zirconium-doped wurtzite Zn0.67Mg0.33O (2.08% of the cation sites) with 2.08% compensating cation vacancies (zero external stress, random alloy modelled by one Zn30Mg16ZrO48 SQS, no domain walls) was studied in LDA (remark: not checked against measurements), where its piezoelectric tensor element e33 equals 1.86 C/m2, its piezoelectric tensor element e31 equals -0.61 C/m2, its piezoelectric tensor element e15 equals -0.43 C/m2 and its e31,f equals -1.99 C/m2.
The reaction MoO2Cl2 → MoO2Cl* + Cl* at a full inhibitor layer of acetylacetone (enol) (bound by Hacac → C5H7O2* + ½ H2; 2.5 per nm²) on clean (0001) facet of Ru (1.57 nm² supercell) was studied in rev-vdW-DF2//r2SCAN+rVV10 (remark: not checked against measurements; other bonds change too), where its E(adsorbed products) − E(separated reactants) equals -0.63 eV.
the aqueous oxidation of the Si-H bond of Si(GeH3)3-H (a cluster model of SiGe) by peracetic acid (3 further explicit waters, etchant at 1 mol/L, one-step oxidation) was studied in ωB97M-V/C-PCM//B3LYP-D4 (remark: this method missed its lab check; the change with temperature is unreliable; B3LYP-D4 and ωB97M-V disagree, so the saddle may be misplaced; probably too high, as this functional overestimates saddles with a long O-O bond), where its log10 of the Eyring rate constant per bond (s⁻¹) at 80 °C and 1 M etchant equals -11.8.
Within B2GP-PLYP-D3(BJ)//ωB97X-D3(BJ), the gas-phase ion-pair formation e⁻ + TaCl2(OMe) → TaCl2⁻ + OCH3⁺ (rearranged) + e⁻ (remark: not checked against measurements; a ground state's spin is unsure) is found to have a minimum energy thermochemically required for the reaction at 0 K of 10.79 eV.
Within optB88-vdW//rev-vdW-DF2, the reaction Ru(CH3C(O)CC(CH3)O)(acac)2* → Ru(acac)2* + CH3C(O)CC(CH3)O* on Al-terminated RuAl(100) (acac: acetylacetonate) (remark: the same calculation in rev-vdW-DF2 missed its lab check; close to its periodic image, so may depend on the cell's size) is found to have a transition-state energy relative to the adsorbed reactant of 0.95 eV.
Mo-site Ru impurity at the screw dislocation (b = 1/2⟨111⟩) in Mo (Im-3m) (1/2⟨111⟩ dislocation, line along ⟨111⟩, one defect every 8.1 Å along the dislocation) was studied in r2SCAN on PBEsol geometries (remark: this method missed its lab check in other metals), where its binding energy to the dislocation (positive = attractive) equals 0.55 eV.
polar o-ZrO2 co-doped on the cation sublattice with Ca (3.12%) and Nb (6.25%) (σ = 0, Zr29Nb2CaO64 SQS (one configuration), monodomain, direction 1 = longest axis, direction 3 = +P defined from the fluorite structure) was studied in r2SCAN (remark: not checked against measurements), where its piezoelectric tensor element e33 equals -1.49 C/m2, its piezoelectric tensor element e31 equals -2.20 C/m2, its piezoelectric tensor element e32 equals -1.97 C/m2, its piezoelectric tensor element e15 equals -0.32 C/m2 and its piezoelectric tensor element e24 equals 0.80 C/m2.
Within ωB97M-V/SMD//B3LYP-D4 with 12 explicit outer waters and a learned potential's vibrations, the aqueous conversion of [NiCl3(OH)(H2O)2]²⁻ (octahedral, triplet) to [NiCl3(OH)]²⁻ (tetrahedral, triplet) (balancing H2O in the liquid state) (remark: not checked against measurements; unsure by about 10 kJ/mol; a species may have a lower form) is found to have a standard Gibbs energy difference (products − reactants) at 25 °C of 20.0 kJ/mol.
Within optB88-vdW//rev-vdW-DF2, Ti(N(CH3)2)2(NH)Cl adsorbed on N/Ti-terminated TiN(100) (remark: the same calculation in rev-vdW-DF2 missed its lab check) is found to have an E_f [Ti(s)/CH4(g)/NH3(g)/HCl(g)/H2(g) references] of -2.79 eV.
Within r2SCAN+rVV10, a 180° domain wall on the (010) plane of Pca2_1 ZrO2 (with the tetragonal pattern reversed and the polar layers shifted by half a cell, strained across the polar axis by +1.5% along a and 0% along b) is found to have a mean bond distance around Zr atoms in the domain interior of 2.168 angstrom, an avg. Zr bond length, DW region of 2.170 angstrom and a mean bond length l_av of Zr at the top of the barrier to domain-wall motion of 2.211 angstrom.
Within RPBE on r2SCAN+rVV10 geometries, (001)-oriented polar orthorhombic Hf0.5Zr0.5O2 (space group Pca2_1) between short-circuited (110)-oriented tungsten electrodes (single-domain ordered alloy film of 8 cation planes, atomically sharp contacts to bcc tungsten strained to match it, P with respect to cubic fluorite, 1/2 additional fluorine per outermost cation at the upper contact, polarized toward the lower contact) (remark: the same calculation in HSE06 missed its lab check) is found to have an n-type SBH (polarization away from the interface) of 1.27 eV, an electron barrier height for polarization directed toward the interface of 1.69 eV, a hole SBH at the interface on the tail side of the polarization vector of 2.89 eV and a hole injection barrier at the electrode to which the polarization points of 2.47 eV.
Within HSE06 on r2SCAN geometries, an O atom (bonded to 2 In and 2 Ga at 1.86 to 2.33 Å) in non-crystalline In–Ga–Zn oxide with [In]:[Ga]:[Zn] = 4:1:1 (undefected host, quenched structure no. 1) (remark: such values missed their lab check; a learned potential made the glass) is found to have a ¹⁷O quadrupolar coupling constant C_Q of -2.44 MHz.
Within r2SCAN+rVV10, a vacuum-separated Hf0.5Zr0.5O2 (001) slab containing 6 cation planes and constructed from the tetragonal structure (space group P42/nmc) (alternating Hf/Zr planes, 2 F substituting for each of 2 O per 26 Å² per side, indexed to a 3.6 × 3.6 × 5.2 Å cell) (remark: not checked against measurements; the film left that phase as it relaxed, and what it became depends on the search) is found to have an interlayer relaxation between cation layers 1 and 2 relative to the bulk (numbered from the surface, averaged over both faces) of -1.2 %, an interlayer relaxation between cation layers 2 and 3 relative to the bulk (numbered from the surface, averaged over both faces) of -2.1 % and an interlayer relaxation between cation layers 3 and 4 relative to the bulk (numbered from the surface, averaged over both faces) of -1.9 %.
Within RPBE, Ni segregant at the coincidence interface between Rh(111) and β-Si3N4(0001) (one solute per 1.56 nm² of interface, lattice-matched at 25:3 surface cells with a 30° twist, mismatch strain of 2% and 2% taken up by Si3N4) (remark: not checked against measurements; an idealized interface, with no sites tried inside the Si3N4) is found to have a min E_seg vs. substitutional solute in bulk Rh (E_seg < 0: segregation favored) of -0.30 eV.
Within PBEsol ΔSCF on r2SCAN+rVV10 geometries, a Si atom (bonded to 3 C and Cl) of intact adsorbed SiMe3Cl on bare α-Al2O3(0001) (coverage 0.73 per nm²) (remark: not checked against measurements; at best metastable, as a reacted form is lower) is found to have a Si 2p3/2 CLS (ref.: Si bonded to 3 C and 1 Cl in gas-phase TMSCl) of 0.08 eV.
Within PBEsol, HfO2 in the monoclinic P21/c phase (on a (101) polar-phase template at +1% epitaxial strain, each phase in its own minimum-energy orientation) (remark: not checked against measurements; the monoclinic phase is strongly distorted) is found to have an average ion-clamped dielectric constant ε_∞ of 4.89.
a lone lead (Pb) atom on free-standing monolayer h-BN with a six-atom vacancy (one ring) singly H-terminated at each of 6 rim atoms (adatom at its adsorption site, supercell with 72 sheet atoms) was studied in HSE06+rVV10 on r2SCAN+rVV10 geometries, where its highest occupied eigenvalue aligned to the electrostatic vacuum potential on the atom's side equals -4.08 eV and its absolute LUMO level on the vacuum scale, atom side equals -2.19 eV.
the gas-phase dissociative electron attachment e⁻ + GeF(OH) → Ge(OH) + F⁻ was studied in CCSD(T)//ωB97X-D3(BJ) (remark: not checked against measurements), where its minimum energy thermochemically required for the reaction at 0 K equals 2.34 eV.
An O atom (neighbours Ga at 1.90 Å (which has 4 O), Zn at 1.99 Å (4 O), Zn at 2.19 Å (5 O), In at 2.25 Å (6 O)) in amorphous InGaZnO4 (cooled at 3 K/ps) (defect-free, quenched sample 2, 1 eV broadening, energy scale calibrated to ZnO's measured peak) was studied in r2SCAN with half a core hole (remark: not checked against measurements; a learned potential made the glass), where its oxygen K-edge photoabsorption cross section at peak 1 of 3 equals 0.97 Mb, its X-ray absorption cross-section σ at the 2nd of 3 O K-edge peaks equals 1.19 Mb and its photoabsorption cross-section σ at the 3rd of 3 O K-edge peaks equals 1.21 Mb.
Within B2GP-PLYP-D3(BJ)//ωB97X-D3(BJ), the gas-phase dissociative electron attachment e⁻ + GeOF2 → GeOF⁻ + F (remark: not checked against measurements) is found to have a minimum energy thermochemically required for the reaction at 0 K of 1.19 eV.
A Ga atom (bonded to 4 O; 3.66 Å from the defect) at an O vacancy holding one H (charge -1; as H on metal; the missing O was bonded to 2 Ga and 1 Zn; nearest metals Ga at 1.2 Å, Ga at 1.8 Å, Zn at 2.5 Å, Ga at 3.3 Å and Ga at 3.3 Å) in amorphous Ga-Zn-O with Ga:Zn = 5:1 was studied in r2SCAN (remark: such values missed their lab check; a learned potential made the glass; metals trap two of the electrons, and in HSE06 such forms are almost never as stable as charge +1), where its ⁷¹Ga C_Q equals 16.0 MHz and its asymmetry parameter of the nuclear quadrupole interaction equals 0.22.
Ta2Si (I4/mcm) (ideal stoichiometry) was studied in r2SCAN + transition-state theory with r2SCAN vibrations (remark: this method missed its lab check on diffusion in compounds; a lower path may exist), where its activation energy for net-transport (non-tracer) diffusion of whole formula units along the c axis at 300 °C equals 5.83 eV, its log10 D_c of whole formula units (D_c in cm²/s, net transport along c, not tracer) at 100 °C equals -79.6, its log10 D_c of whole formula units (D_c in cm²/s, net transport along c, not tracer) at 300 °C equals -52.1, its log10 D_c of whole formula units (D_c in cm²/s, net transport along c, not tracer) at 400 °C equals -44.5, its D_0 for net transport of whole formula units (not tracer), ∥ c equals 0.1 cm²/s and its diffusional activation volume, net transport of stoichiometric formula units rather than tracer, c direction equals 1.09 atomic volumes.
the germanium–iodine neutral-atom pair in isolation (different orbitals for different spins, lowest state found) was studied in scalar-relativistic r2SCAN, where its spin-squared expectation value ⟨S²⟩ at 0.3 Å equals 0.78, its spin-squared expectation value ⟨S²⟩ at 0.35 Å equals 0.75, its spin-squared expectation value ⟨S²⟩ at 0.4 Å equals 0.75, its spin-squared expectation value ⟨S²⟩ at 0.45 Å equals 8.75, its spin-squared expectation value ⟨S²⟩ at 0.5 Å equals 3.75 and its spin-squared expectation value ⟨S²⟩ at 0.6 Å equals 3.76.
The reaction Ru(tmm)(CO)3 → Ru(tmm)(CO)2* + CO* (Ru(tmm)(CO)3 = tricarbonyl(trimethylenemethane)ruthenium) at a full inhibitor layer of methanesulfonic acid (bound by MeSO3H → CH3SO3* + ½ H2; 5.4 per nm²) on clean (111) facet of Cu (1.48 nm² surface unit cell, gas-phase pressure of 10 Pa) was studied in transition-state theory on optB88-vdW//r2SCAN+rVV10 (remark: not checked against measurements; a higher saddle may lie on the way; a surface atom is drawn up, over an unknown barrier; an unconfirmed saddle; the inhibitors move aside, over an unknown barrier; the product can fall back, so it assumes a further step that takes 1 s; the reference layer relaxed to a lower form; with estimated vibrations), where its log10(net TOF / s⁻¹) at 150 °C, without competing reactions equals -22.9, its log10(net TOF / s⁻¹) at 250 °C, without competing reactions equals -21.0 and its log10(net TOF / s⁻¹) at 350 °C, without competing reactions equals -19.7.